Calculated properties

r2SCAN+rVV10 run on bare Cu(100) surface, C atom (bonded to H and 2 C, and to Cu of the surface; one of 3 alike) of intact adsorbed pyridine, adsorbate coverage of 0.99 per nm² finished: interatomic distance between bonded C and H atoms = 1.08 Å, smallest bond length d(C–C) = 1.42 Å, longest C–C bond length = 1.43 Å, C–Cu(surf) bond length = 2.16 Å, vertical distance above the highest heavy atom of the adsorbate-free surface = 2.2 Å
transition-state theory on rev-vdW-DF2//r2SCAN+rVV10 run on pristine Ru(0001), HfCl4 adsorbed on a full inhibitor layer of acetylacetone (enol) (bound by Hacac → C5H7O2* + ½ H2; 2.5 per nm²), lateral cell area 1.57 nm², under 10 Pa of gas (remark: not checked against measurements; with estimated vibrations) finished: log10 θ_mol,eq (fractional, non-reactive) at 250 °C = -4.5